First-principles data

Crystal & System & Method & Remark & E_seg vs. substitutional solute in bulk RhAl (E_seg < 0: segregation favored) [eV] \\
\hline
Sn substituting for Rh at the Σ3 (111)[1-10] symmetric tilt grain boundary in RhAl with the CsCl structure & substituting on the most compressed Rh site, one solute atom per 0.61 nm² & r2SCAN meta-GGA & not checked against measurements; the solute relaxes over 1 Å off that site & -2.46 \\